Computed values

* FeSi-type RuSi, point defect Pt_{Ru}, sublattice concentration 1/16: AM05 (remark: doubtful) net spin magnetic moment per cell 0.330 Bohr magnetons, maximum local spin moment 0.033 Bohr magnetons
* NaClF2 (R-3m), (10-10) surface plane, 5.4 Å thick layer: GGA-PBEsol IP 6.3 eV
* Y3ZnAl2 (P-3m1): HSE (remark: doubtful: it includes the strain energy of another functional's geometry) formation energy from the elements -0.5 eV atom⁻¹
* WAgCu (I4mm): SCAN+rVV10 N(E) within ~0.2 eV of EF 0.524 states/eV per atom, mean Fermi velocity ⟨vF⟩ 5.444 10⁵ m/s
* CuCr2Te4 (I41/amd), point defect Ga_{Cu}, sublattice concentration 1/4: LDA N(E) within ~0.4 eV of EF 0.323 states/eV per atom, near-EF spin polarization 49.32 %, net spin magnetic moment per cell 22.64 Bohr magnetons, maximum local spin moment 3.214 Bohr magnetons
* Bi2Se2Te (Immm), (100) surface, 6.4 Å film: LDA work function Φ 5.3 eV
* Zr2GaC (R-3m): r²SCAN unit-cell parameter a 3.331 Å, cell parameter along the c axis 21.05 Å, theoretical density 6.505 g/cc, average nearest-neighbor distance ⟨dNN⟩ 2.467 Å, average distance between C and its 6 nearest neighbours 2.306 Å
* Ni2Cu3Al2In3 (Cm): LDA N(E) within ~0.4 eV of EF 0.323 states/eV per atom
* Ga2AlSb3 (Cmc21), (100) surface plane, 6.5 Å thick layer: GGA-PBEsol IP 5.0 eV
* Cs2RbI3 (Immm), (100) surface plane, 8.0 Å thick layer: HSE12s theoretical VBM–CBM gap 4.1 eV
* Zr3NbSi4C8 (Pm), neutral point defect V_{Si} (site 4 of 4), 32 atoms/cell: r2SCAN+SOC (remark: doubtful: the average over energy may be far from the value at the Fermi level itself, and can even change the other way) N(E) within ~0.4 eV of EF 0.178 states/eV per atom
* LaY3Te4O4 (C2): SCAN+rVV10 (remark: doubtful: it includes the strain energy of another functional's geometry) formation energy from the elements -2.6 eV atom⁻¹